PET-OMat-S (machine-learned potential) gives tetragonal Al7Rh [No. 123] a lowest zone-centre optic mode frequency (negative when imaginary) of 75.40 cm-1.
rev-vdW-DF2 predicts that BaCaIn2Al2Te8 [P422] (-1% biaxial strain in the (001) plane) has a theoretical band gap of 0.70 eV.
DFT (LDA) gives SbO2F [Cc] a lowest zone-centre optic mode frequency (negative when imaginary) of 145.4 cm-1.
DFT-HSE06 gives cubic CoNSc3 [No. 221] a lowest zone-centre optic mode frequency (negative when imaginary) of 144.8 cm-1.
PET-OMat-S+D3(BJ) (machine-learned potential) gives cuprite (red copper oxide) ([110]–[001] shear strain: +3%) a strain energy of -0.047 meV per atom and a tangential stress of -0.467 GPa.
DFT (LDA) gives Al4NAs2Sb [I-4] a K0 of 87 GPa.
HISS+SOC predicts that tetragonal As4CdIn2Pb [No. 121] (remark: doubtful: so small a gap may close between the k-points) has a theoretical band gap of 0.10 eV.
PET-OMAD-S+D3(BJ) (machine-learned potential) gives tetragonal HgMgS4Zn2 [No. 115] an atomic volume of 20.8 Å³/atom.
DFT-r2SCAN gives L12 InPt3 (-0.8% isotropic strain within the (111) plane) a D(E) averaged from about 0.2 eV below to about 0.2 eV above EF of 0.705 states/eV per atom, an average Fermi velocity of 4.253 10⁵ m/s, a strain energy of 2.209 meV per atom and an avg. in-plane stress (+ = tension) of -2.885 GPa.
DFT-r2SCAN gives cubic ErIr4Mn [No. 216] (remark: not the ground state) a formation enthalpy of -0.55 eV/atom.
DFT-r2SCAN gives tetragonal Sc2TiZn [No. 123] an atomic volume of 19.6 Å³/atom.
DFT-PBEsol gives monoclinic Ag2S3Si [No. 9] (pressure: 8 GPa) a mass density of 5.402 g/cc, a mean nearest-neighbour distance of 2.197 Å, a shortest bond length from S to its first coordination sphere of 2.056 Å, a longest center-to-vertex distance in the S coordination polyhedron of 3.137 Å and a volume change of -14.80 %. Experimentally, Ag2S3Si (monoclinic, P21/c) at ambient pressure has a density of 4.3988 g/cm³ (calculated from X-ray cell).
r²SCAN+D3(BJ) predicts that monoclinic Se2Te [No. 5] (-0.8% [010] uniaxial strain) (remark: without LO-TO splitting) has a top zone-centre optical mode of 199 cm-1.
PET-OMAD-S (machine-learned potential) gives tetragonal bismuth oxyselenide [No. 139] a K0 of 84 GPa.
DFT-HSE06 predicts that tetragonal CMgNiRh2 [No. 123] has a formation enthalpy of -0.38 eV/atom.
revTPSS predicts that A15 vanadium-gallium [No. 223] has a D(E) averaged from about 0.2 eV below to about 0.2 eV above EF of 1.786 states/eV per atom.